Calculated properties

crystal & space group & system & method & remark & result \\
\hline
TiSe & P-6m2 & - & BEEF-vdW & - & mean density of states in a window of roughly ±0.2 eV centred on E$_F$ 0.237 states/eV per atom; average Fermi velocity 2.030 10⁵ m/s \\
L12 TaRh3 & Pm-3m & - & rSCAN & - & mean density of states in a window of roughly ±0.2 eV centred on E$_F$ 0.510 states/eV per atom; average Fermi velocity 5.477 10⁵ m/s \\
As$_2$Co$_2$Ta & P$\bar{3}$m1 & - & rSCAN & - & mean density of states in a window of roughly ±0.2 eV centred on E$_F$ 0.596 states/eV per atom \\
Hg$_3$La$_2$Sr & P4/mmm & under +1.5% shear between [100] and [001] & vdW-DF2 & - & mean density of states in a window of roughly ±0.2 eV centred on E$_F$ 0.995 states/eV per atom; energy difference ΔE with respect to the unstrained lattice 0.471 meV/atom; shear stress 0.329 GPa \\
AuPt$_5$ & P4/mmm & -1.2% equibiaxial strain in (001) & DFT-PBEsol & - & mean density of states in a window of roughly ±0.2 eV centred on E$_F$ 1.442 states/eV per atom; mean in-plane stress σ$_∥$ (positive = tensile) -2.777 GPa \\
Pd$_3$Si & Pm$\bar{3}$m & - & DFT (r2SCAN) & - & mean density of states in a window of roughly ±0.2 eV centred on E$_F$ 0.281 states/eV per atom; average Fermi velocity 2.441 10⁵ m/s \\
AlAs$_4$Ga$_2$In & C2/m & - & OFR2 & - & mean density of states in a window of roughly ±0.2 eV centred on E$_F$ 0.377 states/eV per atom \\
Al$_2$AsIn$_3$N$_4$ & R3m & under biaxial strain of -3% in the (10$\bar{1}$0) plane, other dimensions fixed & DFT-PBEsol & - & mean density of states in a window of roughly ±0.2 eV centred on E$_F$ 0.051 states/eV per atom; energy difference ΔE with respect to the unstrained lattice 27.65 meV/atom; mean in-plane stress σ$_∥$ (positive = tensile) -10.02 GPa \\
InPd$_3$ & Pm$\bar{3}$m & +1.5% equibiaxial strain in (111) & hybrid DFT (HSE06) & doubtful: the k-mesh, or the interpolation on it, may be too coarse & mean density of states in a window of roughly ±0.2 eV centred on E$_F$ 0.484 states/eV per atom \\
ThCr2Si2-type Co$_2$Si$_2$Sr & - & +0.5% equibiaxial strain in (001) & DFT (r2SCAN) & - & mean density of states in a window of roughly ±0.2 eV centred on E$_F$ 0.366 states/eV per atom; energy difference ΔE with respect to the unstrained lattice 0.568 meV/atom; mean in-plane stress σ$_∥$ (positive = tensile) 1.067 GPa \\
CuHfMoTi & F$\bar{4}$3m & - & MS1 & - & mean density of states in a window of roughly ±0.2 eV centred on E$_F$ 0.730 states/eV per atom; average Fermi velocity 3.841 10⁵ m/s \\
IrRuSe$_6$Sr & P312 & - & DFT-PBEsol & - & mean density of states in a window of roughly ±0.2 eV centred on E$_F$ 0.459 states/eV per atom; Hill shear modulus 26.25 GPa; VRH-averaged elastic modulus E 70.42 GPa; C$_{11}$ 136.2 GPa; C$_{12}$ 83.49 GPa; C$_{13}$ 55.41 GPa \\
antiperovskite InNSc$_3$ & Pm$\bar{3}$m & -2.4% strain applied along the [110] axis & r2SCAN+SOC & - & mean density of states in a window of roughly ±0.2 eV centred on E$_F$ 0.466 states/eV per atom; energy difference ΔE with respect to the unstrained lattice 7.087 meV/atom; applied uniaxial stress (σ > 0 for tension) -5.485 GPa \\
Cu$_4$ScY$_3$ & P4/mmm & - & r2SCAN+SOC & - & mean density of states in a window of roughly ±0.2 eV centred on E$_F$ 0.579 states/eV per atom \\
Ga$_3$NPSb & P3m1 & - & rVV10 & - & mean density of states in a window of roughly ±0.2 eV centred on E$_F$ 0.168 states/eV per atom \\
InGaTe & P3m1 & -1% uniaxial strain along [0001] & DFT (LDA) & - & mean density of states in a window of roughly ±0.2 eV centred on E$_F$ 0.317 states/eV per atom; average Fermi velocity 7.680 10⁵ m/s; energy difference ΔE with respect to the unstrained lattice 0.189 meV/atom; applied uniaxial stress (σ > 0 for tension) -0.243 GPa \\
HfTaAg & P4/nmm & - & SCAN & - & mean density of states in a window of roughly ±0.2 eV centred on E$_F$ 0.773 states/eV per atom \\
IrNi$_3$Ta$_2$ & R$\bar{3}$m & constrained to the Ta$_2$CoNi$_3$ lattice & DFT-PBEsol & - & mean density of states in a window of roughly ±0.2 eV centred on E$_F$ 1.039 states/eV per atom \\
Al$_2$PdSrZn & I4mm & - & HSEsol & - & mean density of states in a window of roughly ±0.2 eV centred on E$_F$ 0.433 states/eV per atom; Hill shear modulus 32.14 GPa; VRH-averaged elastic modulus E 83.52 GPa; C$_{11}$ 109.4 GPa; C$_{12}$ 35.97 GPa; C$_{13}$ 57.62 GPa \\
CGaRe$_2$ & R3m & - & HISS & - & mean density of states in a window of roughly ±0.2 eV centred on E$_F$ 0.527 states/eV per atom; average Fermi velocity 4.570 10⁵ m/s \\
Nb4CSb2P & P-3m1 & - & DFT (r2SCAN) & - & mean density of states in a window of roughly ±0.2 eV centred on E$_F$ 0.515 states/eV per atom \\
Zr2RuIn & P4/mmm & - & SCAN+rVV10 & - & mean density of states in a window of roughly ±0.2 eV centred on E$_F$ 0.740 states/eV per atom; average Fermi velocity 2.833 10⁵ m/s \\
AuTi$_2$W & Ama2 & - & vdW-DF-cx & doubtful: the average over energy may be far from the value at the Fermi level itself, and can even change the other way & mean density of states in a window of roughly ±0.2 eV centred on E$_F$ 0.756 states/eV per atom \\
Ti3Rh & Pm-3n & - & DFT-PBEsol & - & mean density of states in a window of roughly ±0.2 eV centred on E$_F$ 1.470 states/eV per atom \\
InNbTa$_2$ & P4/mmm & - & HSE12 & - & mean density of states in a window of roughly ±0.2 eV centred on E$_F$ 0.368 states/eV per atom \\
SrNiZn2 & R3m & - & rev-vdW-DF2+SOC & - & mean density of states in a window of roughly ±0.2 eV centred on E$_F$ 0.557 states/eV per atom \\
CaMgPt$_2$Sr & Imm2 & constrained to the SrCaPt$_2$Ga lattice & DFT (r2SCAN) & - & mean density of states in a window of roughly ±0.2 eV centred on E$_F$ 0.395 states/eV per atom \\
BaPt$_2$Zn$_4$ & I4/mmm & - & SCAN & - & mean density of states in a window of roughly ±0.2 eV centred on E$_F$ 0.351 states/eV per atom \\
ordered Sn$_{0.5}$Ge$_{0.25}$Si$_{0.25}$ & C2 & ε = +2.4% along [100], all other strain components zero & DFT (r2SCAN) & - & mean density of states in a window of roughly ±0.2 eV centred on E$_F$ 0.011 states/eV per atom; energy difference ΔE with respect to the unstrained lattice 5.623 meV/atom; applied uniaxial stress (σ > 0 for tension) 2.634 GPa \\
NiTe$_4$V$_2$ & C2/m & - & DFT (r2SCAN) & - & mean density of states in a window of roughly ±0.2 eV centred on E$_F$ 0.746 states/eV per atom \\
δ-hafnium nitride & - & -1.2% strain applied along the [111] axis & LDA (VWN) & - & mean density of states in a window of roughly ±0.2 eV centred on E$_F$ 0.301 states/eV per atom; average Fermi velocity 10.90 10⁵ m/s \\
Be5Hf & P6/mmm & - & rSCAN & - & mean density of states in a window of roughly ±0.2 eV centred on E$_F$ 0.231 states/eV per atom \\